Simulation summary

[DFT-r2SCAN] MoCaLiO4Cl (P2_1/m, #11): quadrupole coupling size (Ca) = 2.32 MHz, highest NQR line (Ca) = 0.494 MHz, field gradient Vzz (Mo) = -2.01 ×10²¹ V/m², field gradient's asymmetry (Mo) = 0.66, quadrupole coupling size (Mo) = 1.07 MHz, highest NQR line (Mo) = 0.299 MHz
[DFT-r2SCAN] Ga3AuY2 (Fmmm, #69): width of hyperbolic range = 0.00 eV, mean interband ε2 from 800 to 2500 nm = 25
[DFT-HSE06] chalcomenite (CuSeO3·2H2O): theoretical band gap = 4.15 eV
[DFT-r2SCAN] MgBa5 (C2/m, #12): volume = 58.9 Å³/atom
[r2SCAN+rVV10] HgBiCsTe3 (Cmcm, #63): quadrupole coupling size (Bi) = 132 MHz, highest NQR line (Bi) = 22.0 MHz
[DFT-r2SCAN] Al2PdIrNi2Ti2 (P-4m2, #115): mean Bader charge (Ti) = 1.49 e, mean Bader charge (Ni) = -0.87 e, mean Bader charge (Ir) = -2.77 e, mean Bader charge (Pd) = -1.96 e, mean Bader charge (Al) = 1.74 e
[DFT-r2SCAN] Pt8Zn2Ge (C2/m): volume = 15.0 Å³/atom
[DFT-r2SCAN] PdZnF6 (R-3, #148): mean Bader charge (Zn) = 1.59 e, mean Bader charge (Pd) = 1.93 e, mean Bader charge (F) = -0.59 e
[DFT-r2SCAN] ThK5F9 (Cmc2_1, #36): mean electron effective mass = 0.61 m_e
[DFT-r2SCAN] La3Ca2Si3O13 (P6_3/m, #176): distance to the next valence band of its spin = 0.00 eV, distance to the valence top of the other spin = 0.03 eV
[DFT-r2SCAN] GaNi4Ca2Ge3 (P-4m2, #115): resistivity times mean free path along worst axis = 19.5 ×10⁻¹⁶ Ω m²
[DFT-r2SCAN] Zn3Ag5 (Cmmm, #65): absorption of a small sphere in water (400 to 700 nm) = 21 μm²/μm³, absorption of a small sphere in water (700 to 1350 nm) = 0.79 μm²/μm³
[DFT-r2SCAN] Zn2La3Ge (P-3m1, #164): field gradient Vzz (Zn) = 0.90 ×10²¹ V/m², field gradient's asymmetry (Zn) = 0.00, quadrupole coupling size (Zn) = 2.67 MHz, highest NQR line (Zn) = 0.800 MHz, field gradient Vzz (Ge) = 0.96 ×10²¹ V/m², field gradient's asymmetry (Ge) = 0.00
[r2SCAN+rVV10] Ga3Se4 (P-43m, #215): states at the Fermi level per eV per atom of its element (Ga 4s) = 0.30, states at the Fermi level per eV per atom of its element (Ga 4p) = 0.14, states at the Fermi level per eV per atom of its element (Se 4p) = 0.21
[DFT-r2SCAN] Y3ScAu4 (P4/mmm): permittivity at 633 nm (ε1) = -3.2, permittivity at 633 nm (ε2) = 6.0
[r2SCAN+rVV10] Pm2NdLi3Te6 (C2/m, #12): mean electron effective mass = 0.38 m_e
[r2SCAN+rVV10] C8H16N2O12Se2V2 (P-1, #2): elastic constant (C24) = 5.0 GPa, elastic constant (C25) = 0.4 GPa, elastic constant (C26) = 2.2 GPa, elastic constant (C34) = -1.0 GPa, elastic constant (C35) = 7.6 GPa, elastic constant (C36) = -0.5 GPa
[DFT-HSE06] Na4MnCl6F (I-4m2): sizes of the largest moments within atomic spheres (Mn) = 3.75 μB
[DFT-r2SCAN] NH4B3O5 (C2/c, #15): distance to the next valence band = 0.14 eV
[r2SCAN+rVV10] NH4(H2O2)F (Pnma): field gradient Vzz (N) = -0.55 ×10²¹ V/m², field gradient's asymmetry (N) = 0.72, quadrupole coupling size (N) = 0.273 MHz, highest NQR line (N) = 0.254 MHz, field gradient Vzz (O) = 28.3 ×10²¹ V/m², field gradient's asymmetry (O) = 0.69
[r2SCAN+rVV10] Ag2BaKTe4 (I4mm, #107): field gradient Vzz (Ba) = 2.27 ×10²¹ V/m², field gradient's asymmetry (Ba) = 0.00, quadrupole coupling size (Ba) = 12.9 MHz, highest NQR line (Ba) = 6.46 MHz
[r2SCAN+rVV10] IrAg2Br6 (P-31m, #162): formation energy = -0.37 eV/atom
[DFT-r2SCAN] Ga3Zn2Ba4 (C2/m, #12): field gradient Vzz (Zn) = -2.87 ×10²¹ V/m², field gradient's asymmetry (Zn) = 0.45, quadrupole coupling size (Zn) = 8.46 MHz, highest NQR line (Zn) = 2.45 MHz
[r2SCAN+U+rVV10] ReFeBr7 (Pc, #7): mean spins with what they induce (Fe) = 5 μB, mean spins with what they induce (Re) = 3 μB